Simulation summary

wurtzite-type GaN with lithium substituted on 2.08% and silicon on 4.17% of the cation sites, zero external stress, random alloy modelled by one Ga45Si2LiN48 SQS by DFT-HSE06 (remark: the same calculation in r2SCAN+rVV10 missed its lab check) => ε_∞,⊥ 5.03, ε_zz^∞ (z ∥ c) 5.17
wurtzite-type AlN with magnesium substituted on 25% and tantalum on 12.5% of the cation sites, zero external stress, random alloy modelled by one Al30Mg12Ta6N48 SQS by DFT-HSE06 (remark: the same calculation in r2SCAN+rVV10 missed its lab check) => ε_∞,⊥ 4.58, ε_zz^∞ (z ∥ c) 4.87
wurtzite AlN doped with 50% Sc on the cation sites, (0001) film, +2% epitaxial strain, one Al24Sc24N48 SQS supercell by DFT-r2SCAN (remark: the same calculation in r2SCAN+rVV10 missed its lab check) => ε_∞,⊥ 5.41, ε_zz^∞ (z ∥ c) 5.89
wurtzite-phase Al0.83Sc0.17N in which 2.08% vacancies on the cation sublattice are compensated by 2.08% vacancies on the nitrogen sublattice, zero external stress, random alloy modelled by one Al39Sc8N47 SQS by r2SCAN+rVV10 (remark: this method missed its lab check) => ε_∞,⊥ 4.69, ε_zz^∞ (z ∥ c) 4.89
wurtzite-type AlN with zinc substituted on 16.7% and titanium on 16.7% of the cation sites, (0001) film, 0% epitaxial strain, one Al32Zn8Ti8N48 SQS supercell by DFT-r2SCAN (remark: the same calculation in r2SCAN+rVV10 missed its lab check) => ε_∞,⊥ 5.26, ε_zz^∞ (z ∥ c) 5.56
wurtzite AlN doped with 16.7% Sc on the cation sites, (0001) film, -3% epitaxial strain, one Al40Sc8N48 SQS supercell by DFT-PBEsol (remark: the same calculation in r2SCAN+rVV10 missed its lab check) => ε_∞,⊥ 4.96, ε_zz^∞ (z ∥ c) 5.22
Zn-substituted wurtzite GaN, 18.8% on cation sites, with 6.25% of N sites vacant to compensate, zero external stress, random alloy modelled by one Ga39Zn9N45 SQS by DFT (LDA) (remark: the same calculation in r2SCAN+rVV10 missed its lab check; the gap is narrow, which makes responses unsure) => ε_∞,⊥ 6.33, ε_zz^∞ (z ∥ c) 6.52
wurtzite-type AlN with magnesium substituted on 33.3% and vanadium on 16.7% of the cation sites, zero external stress, random alloy modelled by one Al24Mg16V8N48 SQS by r2SCAN+rVV10 (remark: this method missed its lab check) => ε_∞,⊥ 5.84, ε_zz^∞ (z ∥ c) 6.34
wurtzite GaN doped with 16.7% Dy on the cation sites, zero external stress, random alloy modelled by one Ga40Dy8N48 SQS by DFT-r2SCAN (remark: the same calculation in r2SCAN+rVV10 missed its lab check) => ε_∞,⊥ 5.78, ε_zz^∞ (z ∥ c) 5.89
wurtzite Al0.67Sc0.33N doped with 8.33% Ga on the cation sites, (0001) film, -1% epitaxial strain, one Al28Sc16Ga4N48 SQS supercell by DFT-r2SCAN (remark: the same calculation in r2SCAN+rVV10 missed its lab check) => ε_∞,⊥ 5.03, ε_zz^∞ (z ∥ c) 5.25
wurtzite AlN with 8.33% B on the cation sublattice, the B atoms occupying only every other basal plane, Al44B4N48 periodic cell, no epitaxial constraint, relaxed lattice by DFT-PBEsol (remark: the same calculation in r2SCAN+rVV10 missed its lab check) => ε_∞,⊥ 4.62, ε_zz^∞ (z ∥ c) 4.84
wurtzite Al0.75Sc0.25N doped with 8.33% La on the cation sites, (0001) film, +3% epitaxial strain, one Al32Sc12La4N48 SQS supercell by r2SCAN+rVV10 (remark: this method missed its lab check) => ε_∞,⊥ 5.33, ε_zz^∞ (z ∥ c) 5.50
wurtzite GaN doped with 16.7% Y on the cation sites, zero external stress, random alloy modelled by one Ga40Y8N48 SQS by DFT-PBEsol (remark: the same calculation in r2SCAN+rVV10 missed its lab check) => ε_∞,⊥ 6.27, ε_zz^∞ (z ∥ c) 6.40
wurtzite-type AlN with calcium substituted on 8.33% and zirconium on 8.33% of the cation sites, (0001) film, -1% epitaxial strain, one Al40Ca4Zr4N48 SQS supercell by DFT (LDA) (remark: the same calculation in r2SCAN+rVV10 missed its lab check) => ε_∞,⊥ 5.03, ε_zz^∞ (z ∥ c) 5.29
wurtzite GaN with Be on 8.33% of the cation sites and Sn on 8.33% of the cation sites, stress-free, one quasi-random Ga40Be4Sn4N48 cell by DFT-PBEsol (remark: the same calculation in r2SCAN+rVV10 missed its lab check) => ε_∞,⊥ 6.10, ε_zz^∞ (z ∥ c) 6.38
wurtzite-type AlN with magnesium substituted on 16.7% and tantalum on 8.33% of the cation sites, (0001) film, 0% epitaxial strain, one Al36Mg8Ta4N48 SQS supercell by r2SCAN+rVV10 (remark: this method missed its lab check) => ε_∞,⊥ 4.57, ε_zz^∞ (z ∥ c) 4.82